{"formula": "TiSiO4", "sg": "Cmmm", "xc": "SevenNet-l3i5+D3(BJ) (machine-learned potential)", "remark": "without LO-TO splitting", "highest optical phonon frequency at Γ [cm⁻¹]": 816}
{"formula": "TaSbS₅", "sg": "I4mm, #107", "xc": "SevenNet-l3i5 (machine-learned potential)", "remark": "without LO-TO splitting", "highest optical phonon frequency at Γ [cm⁻¹]": 499}
{"formula": "Al₂Se₂ClBr", "sg": "Pmm2, #25", "case": "+2.4% biaxial strain in the (001) plane", "xc": "PBE+D3(BJ)", "remark": "without LO-TO splitting", "highest optical phonon frequency at Γ [cm⁻¹]": 372}
{"formula": "GaAlBN₃", "sg": "P3m1, #156", "xc": "PET-OMAD-S (machine-learned potential)", "remark": "without LO-TO splitting", "highest optical phonon frequency at Γ [cm⁻¹]": 1090}
{"formula": "GeSiO₄", "sg": "Cmmm, #65", "case": "+0.75% biaxial strain in the (001) plane", "xc": "PET-OMat-S (machine-learned potential)", "remark": "without LO-TO splitting", "highest optical phonon frequency at Γ [cm⁻¹]": 826}
{"formula": "Ni₂Bi₃", "sg": "P-3m1, #164", "xc": "PET-OMat-S (machine-learned potential)", "remark": "without LO-TO splitting", "highest optical phonon frequency at Γ [cm⁻¹]": 147}
{"formula": "Co₆PbSb", "sg": "P4/mmm, #123", "xc": "MACE-MPA-0 (machine-learned potential)", "remark": "without LO-TO splitting", "highest optical phonon frequency at Γ [cm⁻¹]": 200}
{"formula": "B2 AuMg", "xc": "EAM (force field)", "remark": "without LO-TO splitting", "highest optical phonon frequency at Γ [cm⁻¹]": 255}
{"formula": "MoAg", "sg": "Cmmm, #65", "xc": "DFT-PBEsol", "remark": "without LO-TO splitting", "highest optical phonon frequency at Γ [cm⁻¹]": 213}
{"formula": "Na2MgZnAs2", "sg": "P-4m2", "case": "+2% biaxial strain in the (001) plane, other dimensions held", "xc": "DFT-PBEsol", "remark": "without LO-TO splitting", "highest optical phonon frequency at Γ [cm⁻¹]": 293}
{"formula": "TaRuCN", "sg": "P3m1, #156", "xc": "SevenNet-0 (machine-learned potential)", "remark": "doubtful: it relaxed to a cell whose proportions differ from the given one's by over 8%; without LO-TO splitting", "highest optical phonon frequency at Γ [cm⁻¹]": 520}
{"formula": "GaAlSb₂", "sg": "P-4m2, #115", "case": "+2% uniaxial strain along [110]", "xc": "DFT (LDA)", "remark": "without LO-TO splitting", "highest optical phonon frequency at Γ [cm⁻¹]": 330}